Calculated properties

Calculations on orthorhombic Zr2TiNbC2Si2 (Pmm2) (+0.8% isotropic strain within the (010) plane) with r2SCAN yield a longest center-to-vertex distance in the C coordination polyhedron of 2.412 angstrom and an out-of-plane strain normal to (010) of -0.284 %.
With PBEsol, we obtain for triclinic Ge2SiCN4O2 (P1) a longest center-to-vertex distance in the C coordination polyhedron of 1.484 angstrom.
Calculations on Ta3CN2 (Imm2) (+2% biaxial strain in the (001) plane) with PBEsol yield a longest center-to-vertex distance in the C coordination polyhedron of 2.187 angstrom and an out-of-plane strain normal to (001) of -1.369 %.
Calculations on Zr2TiVC4 (Pmmm) (+2% uniaxial strain along [100]) with PBE yield a longest center-to-vertex distance in the C coordination polyhedron of 2.306 angstrom and an average transverse strain of -0.413 %.